First-principles data

## Al₂B₂GaN₅ (#160), biaxially strained by -1.5% in the (0001) plane
r²SCAN results
strain energy Es: 7.432 meV per atom
avg. in-plane stress (+ = tension): -8.761 GPa

## c-BN, ε_biax = +1% in the (111) plane, all other strains zero
PBEsol results
strain energy Es: 3.741 meV per atom
avg. in-plane stress (+ = tension): 10.25 GPa

## B2 AlIr (#221), biaxially strained by +0.75% in the (110) plane
MACE-MPA-0 (machine-learned potential) results
strain energy Es: 2.058 meV per atom
avg. in-plane stress (+ = tension): 3.155 GPa

## zinc blende GeSi, +1% [110] uniaxial strain, lateral dimensions fixed
PBEsol results
strain energy Es: 1.044 meV per atom
uniaxial stress σ (positive in tension): 1.586 GPa

## BaAs3 (C2/m), +1.6% biaxial strain in the (001) plane
PET-OMAD-S (machine-learned potential) results
strain energy Es: 2.910 meV per atom
avg. in-plane stress (+ = tension): 1.062 GPa

## Al₂AsP (#115), -2.4% axial strain in the [001] direction
LDA results
strain energy Es: 2.968 meV per atom
uniaxial stress σ (positive in tension): -1.793 GPa

## Co₄GeMn₃ (#139), biaxially strained by +1.6% in the (100) plane
HISS results
remark: doubtful
strain energy Es: 3.971 meV per atom
avg. in-plane stress (+ = tension): 2.762 GPa

## Hg2STe (P-4m2), +3% biaxial strain in the (001) plane
Stillinger-Weber (force field) results
strain energy Es: 8.362 meV per atom
avg. in-plane stress (+ = tension): 1.563 GPa

## Cd₅Se₃Te₂ (#160), -0.75% axial strain in the [0001] direction
MACE-MPA-0 (machine-learned potential) results
strain energy Es: 0.292 meV per atom
uniaxial stress σ (positive in tension): -0.380 GPa

## AsGa₂O₈Ta (#65), biaxially strained by -1.2% in the (010) plane
r2SCAN+D3(BJ)-ATM+SOC results
strain energy Es: 6.012 meV per atom
avg. in-plane stress (+ = tension): -8.111 GPa

## GeHfN₄Sn₂ (#8), +1% axial strain in the [010] direction
PET-MAD-S 1.6+D3(BJ) (machine-learned potential) results
strain energy Es: 0.875 meV per atom
uniaxial stress σ (positive in tension): 1.839 GPa

## Hf2AlSi2 (Immm), +1.6% biaxial strain in the (010) plane
PET-MAD-S 1.6 (machine-learned potential) results
strain energy Es: 6.828 meV per atom
avg. in-plane stress (+ = tension): 4.022 GPa